Computed values

| Formula | Symmetry | Method | Remark | Result |
|---|---|---|---|---|
| LaSb2O4I | P4/mmm | r2SCAN-L | - | conduction-band effective mass 0.21 m0 |
| Ta3Ag | Pm-3n | EAM (force field) | without LO-TO splitting | highest-frequency Γ mode without LO–TO splitting 200 cm-1 |